Simulation summary

Compound; Symmetry; Theory; Work function [eV]
monoclinic AgSbTe(100) surface; #12; r2SCAN+rVV10; 4.6